- α-quartz SiO$_{2}$, complex of As incorporated on the Si sublattice and Ge incorporated on the Si sublattice (AsSi–GeSi), charge 0, spin 1/2, about C1 symmetry, nucleus: O with 1 Si at 1.62 Å and 1 As at 1.74 Å, 1.74 Å from the atom with the most spin: hybrid DFT (HSE06) (remark: this charge is never the stable one) principal component of A(¹⁷O) with the smallest absolute value -46.1 MHz, principal component of A(¹⁷O) with the second-largest magnitude -46.5 MHz, largest-magnitude principal value of the ¹⁷O hyperfine tensor -59.9 MHz, core spin-polarisation contribution to A$_{iso}$(¹⁷O) 1.95 MHz